Simulation summary

RuAl [Pm-3m], randomly placed Al vacancies, 11.8 per 100 lattice sites, or 24% of the Al sites, begun with parallel moments, atoms at rest, averaged over directions; r2SCAN + Kubo-Greenwood on PBEsol geometries (remark: this functional tends to overestimate metals' moments; relaxed without spin); spin-resolved residual resistivity for spin aligned with the starting magnetization 160 micro-ohm cm; residual resistivity ρ_↓ of the spin channel antiparallel to the initial magnetic moments 170 micro-ohm cm
cubic Al [Fm3̄m], randomly distributed Co_Al substitutional defects, 2.9 defects per 100 lattice sites, initialized ferromagnetically, no phonons, orientationally averaged; LDA + Kubo-Greenwood on PBEsol geometries; spin-resolved residual resistivity for spin aligned with the starting magnetization 18 micro-ohm cm; residual resistivity ρ_↓ of the spin channel antiparallel to the initial magnetic moments 18 micro-ohm cm
amorphous Co₆₅Ti₃₅ (a-Co₆₅Ti₃₅), melt-quenched, moments started parallel, atoms fixed, no phonons; r2SCAN + Kubo-Greenwood on PBEsol geometries (remark: the same calculation in PBEsol missed its lab check on glasses; some moments ended antiparallel, which may not be the lowest order; this functional tends to overestimate metals' moments; a learned potential made the glass); ρ0↑ with ↑ parallel to the starting moments 330 micro-ohm cm; single-channel residual resistivity for spin opposite to the starting moments 350 micro-ohm cm